Computed values

We ran r2SCAN with independent particles and HSE06's gap on monoclinic hafnium(IV) oxide (gap: HSE06, wavelength: 589, thickness: 500) and found that its spread of the onset of absorption between polarisations is 0.61 eV, its absorption coefficient at 589 nm is 0.00 per μm, its limiting solar efficiency of a film 500 nm thick is 0.0 %, its electronic permittivity by independent particles is 4.26 and its Abbe number is 48.9. In the lab, HfO2 (phase not stated) shows an electronic permittivity of 4 (from refractive index squared). When tetragonal RhLaP in I4$_{1}$md, No. 109 is calculated with r2SCAN meta-GGA, the volume is 20.6 Å³ per atom. When tetragonal BeCu$_{2}$GeTe$_{4}$ in I$\bar{4}$, No. 82 is calculated with r2SCAN meta-GGA, the electron-phonon coupling λ with 0.1 holes per atom in r2SCAN is 0.27, the logarithmic mean energy of the phonons that couple with 0.1 holes per atom in r2SCAN is 11.5 meV, the superconducting temperature by anisotropic theory with 0.1 holes per atom in r2SCAN is 0.0 K and the superconducting temperature with 0.1 holes per atom in r2SCAN is 0.0 K. We ran r2SCAN+rVV10 on tetragonal AgErTe$_{2}$ in P$\bar{4}$2$_{1}$m, No. 113 and found that its formation energy is -1.06 eV per atom. We ran DD-RSH-CAM with spin-orbit coupling on AgAlTe2 in Ibam and found that its calculated excess of the least direct gap over the band gap by DD-RSH-CAM is 0.00 eV. We ran r2SCAN meta-GGA on Nb$_{2}$CP MAX phase and found that its magnetic moment is 0.00 μB per atom. We ran r2SCAN meta-GGA on an orthorhombic IrMn$_{2}$(311) slab in Cmmm, No. 65 and found that its surface energy is 2.09 J/m². We ran r2SCAN meta-GGA on Nb$_{4}$SiC$_{3}$ MAX phase and found that its density is 7.19 g/cm³, its energy above competing phases is 57 meV/atom, its cohesive energy is 7.27 eV/atom and its states at Fermi level is 0.45 per eV per atom. When tetragonal cadmium oxyorthosilicate in P4/nmm, No. 129 (temperature: 300) is calculated with Boltzmann equation in PET-MAD, on a structure that the potential relaxed and DFT didn't, the mean width of the phonons, as a share of their frequency, at 300 K by the Boltzmann equation in a learned potential is 11.45 %. When In2Te2S in Cc is calculated with HSE06 hybrid DFT, the calculated least direct gap is 2.01 eV. When Mg7SiN6 in Ibam is calculated with strained cells' stresses (r2SCAN), the longitudinal modulus, as AMSET was given it is 250 GPa. When rhombohedral GeSiO$_{3}$ in R$\bar{3}$, No. 148 is calculated with AMSET without the carriers' screening of phonons (r2SCAN's bands fitted to HSE06's, with spin-orbit coupling), the share of polar phonons in the pure crystal's scattering of holes at 900 K is 95 %, the ratio of the best axis's peak power factor with holes at 900 K by AMSET to the worst axis's at that doping is 1.4, the peak power factor with holes at 900 K by AMSET along the best axis is 3.5 μW/(cm K²), the conductivity with 10¹⁹ holes per cm³ at 900 K by AMSET is 16 S/cm and the mobility with 10¹⁹ holes per cm³ at 900 K by AMSET is 10 cm²/(V s). When Ni2CuSi4 in R-3m is calculated with r2SCAN meta-GGA, the formation energy is -0.28 eV per atom. When triclinic Sr$_{2}$Sc$_{2}$B$_{4}$O$_{11}$ in P$\bar{1}$, No. 2 is calculated with evGW0 from r2SCAN, the least direct gap by evGW0 is 8.38 eV. We ran r2SCAN+rVV10 on orthorhombic HfP$_{2}$S$_{6}$ in Fdd2, No. 43 and found that its volume is 26.1 Å³ per atom. We ran perturbation theory (r2SCAN) on monoclinic SbS$_{2}$ in C2/m, No. 12 and found that its electronic permittivity, as AMSET was given it is 10.7. We ran r2SCAN0 on orthorhombic DyLiO$_{2}$ in Pnma, No. 62 and found that its electronic permittivity is 3.25, its lowest optical vibration at Γ is 60 cm⁻¹ and its highest vibration at Γ, with the longitudinal shift is 732 cm⁻¹. We ran r2SCAN meta-GGA on orthorhombic hafnium pentatelluride in Cmcm, No. 63 (wavelength: 633, thickness: 10) and found that its mean ε2 of the transitions between bands from 800 to 2500 nm is 30.4. When orthorhombic ordered Mg$_{0.4}$Hg$_{0.2}$Zn$_{0.4}$Se in Cmc2$_{1}$, No. 36 is calculated with r2SCAN+rVV10, the formation energy is -0.95 eV per atom. We ran r2SCAN+rVV10, from the Fermi surface on hexagonal In$_{3}$Sc$_{10}$Te$_{3}$ in P$\bar{6}$2m, No. 189 and found that its mean plasma frequency is 1.48 eV. We ran strained cells' stresses (r2SCAN) on tetragonal BeCu$_{2}$GeS$_{4}$ in I$\bar{4}$, No. 82 (temperature: 600, bands: hse06, carriers: electrons, doping: 19) and found that its longitudinal modulus, as AMSET was given it is 149 GPa. When monoclinic CdSb$_{2}$F$_{8}$ in C2/c, No. 15 is calculated with optB86b-vdW, the magnetic moment is 0.00 μB per atom. We ran r2SCAN+U on a monoclinic Cr$_{3}$AlCa$_{6}$Si$_{6}$O$_{24}$(100) slab in C2/c, No. 15 (remark: may be polar) and found that its surface energy is 1.68 J/m². When hexagonal SnPtSm in P$\bar{6}$2m, No. 189 is calculated with r2SCAN meta-GGA, the bulk modulus is 114 GPa.